According to r2SCAN meta-GGA, silver germanide (Ag3Ge) (space group I4/mmm) has a volume of 17.4 Å³/atom.
At the r2SCAN meta-GGA level, Hf4CoN2 (space group Cmcm) shows a volume of 14.4 Å³/atom.